## Mg₅CdSSe₂Te₃ (#8)
PET-OMAD-S (machine-learned potential) results
compression modulus: 41 GPa

## GeSi₆C (#6)
PBE results
density of states N(E) averaged over approximately EF ± 0.4 eV: 0.102 states/eV per atom

## SnO₂, O-site P in a sheet, x_P = 4.17%
r²SCAN results
thickness excluding van der Waals radii: 2.871 angstrom
average of the 3 shortest interatomic distances from the doping site: 2.531 angstrom
relative variation of the area per atom: 1.530 %

## Pd₅Au₃ (#139)
EAM (force field) results
shear modulus (VRH average): 39.17 GPa
Young's modulus E in the Hill approximation: 109.5 GPa
maximum phonon frequency at Γ (simulation cell): 189.9 cm-1
enthalpy of mixing ΔH_mix with respect to pure Fm3̄m gold and Fm3̄m palladium: -33.99 meV per atom
Poisson's ratio νH in the Hill approximation: 0.398
longitudinal sound velocity vl (polycrystalline): 3.930 km s⁻¹

## ThGe₂ (#65)
r²SCAN results
mean atomic volume: 23.5 Å³ per atom

## ordered Cd₀.₅Zn₀.₅Te (#160), (112̄0)-oriented surface, 8.9 Å thick
RPBE results
E_vac − E_VBM: 5.15 eV

## BaSnGe2 (Cmcm), (001) surface, 10.4 Å film
LDA results
surface energy γ: 0.50 J m-2

## orthorhombic La₂Ti₂O₇ (#36), neutral O interstitial, 44-atom cell, chemical potentials of the pure elements
r²SCAN results
remark: doubtful: it includes the strain energy of another functional's geometry
ΔEf: 1.30 eV

## Hf₃ZrSSe₇ (#8), 2D sheet, layer count 1
PBE+D3(BJ) results
average nearest-neighbor distance: 2.642 angstrom
thickness excluding van der Waals radii: 3.230 angstrom
lattice constant a: 3.731 angstrom
unit cell dimension b: 12.88 angstrom

## ordered Sc₀.₈In₀.₂N (#71), neutral N-site vacancy (site 2 of 3), 30-atom cell, chemical potentials of the pure elements
PBE results
ΔEf: 2.20 eV

## ordered AlAs₀.₂₅Sb₀.₇₅ (#160), (112̄0)-oriented surface, 6.4 Å thick
PBE+D3(BJ) results
remark: doubtful: it includes the strain energy of another functional's geometry
surface energy γ: 0.78 J m-2

## marshite (CuI)
r²SCAN results
remark: doubtful: it includes the strain energy of another functional's geometry
heat of formation: -0.32 eV per atom
observed: formation enthalpy -67.8 kJ/mol (marshite, 298 K)

## MnPtSb (#216), (110)-oriented surface, 11.0 Å thick
r²SCAN+rVV10 results
remark: doubtful: it includes the strain energy of another functional's geometry
surface energy γ: 1.34 J m-2

## ZnSnO₃ (#155), neutral Sn-on-Zn antisite defect, 40-atom cell, chemical potentials of the pure elements
SevenNet-0 (machine-learned potential) results
ΔEf: 0.97 eV

## PtCuAl4 (I422), Pb substituting for Al, 1 in 16
PBE results
density of states N(E) averaged over approximately EF ± 0.4 eV: 0.370 states/eV per atom

## Ni6Ge2P (P-62m)
r²SCAN results
density of states N(E) averaged over approximately EF ± 0.2 eV: 0.217 states/eV per atom

## Al2InB3Sb6 (Cm)
r²SCAN results
density of states N(E) averaged over approximately EF ± 0.4 eV: 0.074 states/eV per atom

## HfSSe (#156), 2D sheet, 2-layer stack
PBE results
calculated band gap: 0.64 eV

## ZrTi3VN5 (I4mm), (110) surface, 6.5 Å film
PBE results
average nearest-neighbor distance: 2.049 angstrom
geometric slab thickness excluding atomic radii: 4.630 angstrom
minimum atomic pair distance r_min: 1.902 angstrom

## Pb₅HfTi₄O₁₅ (#8), neutral Pb-site vacancy (site 4 of 5), 25-atom cell, chemical potentials of the pure elements
PET-OMat-S (machine-learned potential) results
remark: doubtful: it relaxed to a cell whose proportions differ from the given one's by over 8%
ΔEf: 4.54 eV

## Li₄Cu₂AgAl (#166)
PET-OMat-S (machine-learned potential) results
heat of formation: -0.08 eV per atom

## PbSe (#63), 2D sheet, 4-layer stack
optB88-vdW results
E_vac − E_VBM: 4.70 eV

## rock salt InN (#225)
PBEsol results
remark: doubtful: the gap is so narrow that the bands may be crossed or inverted
calculated band gap: 0.04 eV
observed: InN (P63mc): band gap 0.7 eV (300 K, direct)

## wurtzite AlP, (101̄0)-oriented surface, 10.0 Å thick
PBEsol+D3 results
conduction band minimum below the vacuum level: 3.92 eV